Sr₂Cu₃O₅ (Cmmm), (100) facet, 7.8 Å film; HSE; calculated Eg 0.00 eV
CoAu2In2 (P3m1), Ga substituting for Au (11-fold site), 1 in 12; r²SCAN; lattice parameter a 4.473 Å; unit-cell parameter c 5.617 Å; average bond length at the dopant site (11 nearest neighbors) 2.846 Å; ΔV/V (per-atom volumes) 1.077 %
K₂IrCl₂Br₄ (C2/m); vdW-DF-cx; calculated Eg 0.00 eV
Au3Sb2, (0001) film, about 8 Å thick, with Ni for the outermost Au; GGA-PBEsol; calculated Eg 0.00 eV